DFT results

Calculations on orthorhombic Ni3Ir5 in #65 with SevenNet-0 (machine-learned potential) yield a Voigt–Reuss–Hill shear modulus of 80.79 GPa, a Young's modulus (Voigt–Reuss–Hill average) of 222.4 GPa, a Poisson's ratio νH in the Hill approximation of 0.376, a longitudinal sound speed in the polycrystalline material of 4.788 km s⁻¹, a polycrystalline transverse sound velocity of 2.131 km s⁻¹ and a Debye characteristic temperature from elastic data of 302.4 K.